Simulation summary

Calculations on non-crystalline Ge₅₀S₄₅Se₅ with DFT-r2SCAN (remark: a learned potential made the glass) yield a static dielectric constant of 17.8. Calculations on non-crystalline Si₂₈Ge₂₃S₂₅Se₂₄ with DFT-r2SCAN (remark: a learned potential made the glass) yield a static dielectric constant of 9.38. Calculations on non-crystalline H₄₆Si₃₀N₁₄O₁₀ (ρ = 1.978 g/cm³) with DFT-r2SCAN (remark: a learned potential made the glass) yield a static dielectric constant of 5.32. With DFT-r2SCAN, we obtain for non-crystalline Y₀.₃₇Si₀.₃₃Al₀.₃O₁.₃₁₇N₀.₂₃₂ (remark: a learned potential made the glass) a static dielectric constant of 11.2.